Simulation summary

Task: estimate the PBEsol result for wurtzite AlN with 16.7% Dy on the cation sublattice (no applied stress, one quasirandom Al₄₀Dy₈N₄₈ supercell, lowest-energy route found for polarity inversion of 48 f.u., path unconstrained) (remark: not checked against measurements).
Answer: ferroelectric switching barrier 63.6 meV per formula unit

Q: What does r2SCAN + SOC give for IrCuAl₂ (Cmme, orthorhombic) (after r2SCAN structural relaxation, unit cell with a < c < b)?
A: The ballistic conductance per unit area across the (111) plane is 0.105 ×10¹⁵ S/m².

Task: estimate the ωB97M-V//ωB97X-D3(BJ) result for gaseous NbMe3 (name: trimethylniobium) (remark: the singlet is spin-contaminated, so the true gap may differ much).
Answer: relative electronic energy of the singlet (triplet = 0) 0.16 eV

Q: What does DD-PBE0 give for an interstitial O₂ in amorphous InGaZnO_x (In:Ga:Zn = 3:1:2) (site beside a cavity, triplet O₂ when q = 0, no metal–O bond at either end, n-type limit with E_F at the CBM, vs. O₂ gas) (remark: a learned potential made the glass; not checked against measurements, and a related check on crystals missed; without dispersion; one site in one model)?
A: The formation energy of the defect in the 0 charge state is 0.17 eV and the formation energy of the defect in the -1 charge state is -0.09 eV.

Task: estimate the DD-r2SCAN result for B on Si's site next to C on O's site in alpha-quartz SiO2 (P3221) (in its lowest form at each charge) (remark: not checked against measurements).
Answer: relaxation volume for q = +1, E_F at the VBM -19.0 Å^3, charge-state +1 relaxation volume, Fermi level pinned to the conduction band edge 1.7 Å^3, change in formation energy per unit tensile biaxial strain in the (001) plane for charge state +1 with the Fermi level at the valence band maximum 177 meV/%, dE_f/dε for uniaxial stress ∥ [100] (ε > 0 in tension, q = +1, E_F = E_VBM, min. over orientations) 31 meV/% and maximum strain derivative of the defect formation energy over orientations, uniaxial tension along [100], charge state +1, Fermi level at the VBM 162 meV/%

Q: What does rev-vdW-DF2 give for MeSH adsorbed on Co(0001), with a full layer of H in fcc hollows (molecularly adsorbed at 1.19 per nm²) (remark: not checked against measurements)?
A: The E_ad (negative values indicate attraction to the surface) is -0.29 eV.

Task: estimate the ωB97M-V/C-PCM//B3LYP-D4 result for the GeH(GeH₃)₂–OH + HCl reaction in water (Ge–O cleavage, cluster model of Ge) (3 more waters included explicitly, 1 mol dm⁻³ etchant with its components already associated, proceeds associatively) (remark: this method missed its lab check).
Answer: activation free energy at 25 °C (largest rise from the reactants or any earlier minimum) 18.9 kJ/mol and log10 k (Eyring, per bond, k in s⁻¹, 25 °C, 1 M preassociated etchant) 9.5

Task: estimate the transition-state theory on optB88-vdW//r2SCAN+rVV10 result for the reaction pyridine → C5H4N* + H* (by C-H scission) on amorphous WO₃ slab with a surface OH density of 4.1 per nm², modeling the native oxide on tungsten (in-plane cell area 1.46 nm², pressure of the gas 10 Pa) (remark: r2SCAN+rVV10 missed its lab check on sticking probabilities; a lower path may exist; one patch of a glass that a learned potential made; the product can fall back, so it assumes a further step that takes 1 s; with estimated vibrations).
Answer: log10(net TOF / s⁻¹) at 150 °C, without competing reactions -19.2, log10(net TOF / s⁻¹) at 250 °C, without competing reactions -17.2, log10(net TOF / s⁻¹) at 350 °C, without competing reactions -16.4 and log10(net TOF / s⁻¹) at 450 °C, without competing reactions -15.9